- ordered CuIn0.75Al0.25Se2 (P1, triclinic): r²SCAN polaron-renormalised hole mass 0.72 mₑ
- holmium gallium garnet (Ga5Ho3O12), at 300 K: r²SCAN % of heat-carrying phonon scattering from 4ph processes 3, percentage of κ_lat carried by phonon coherences 13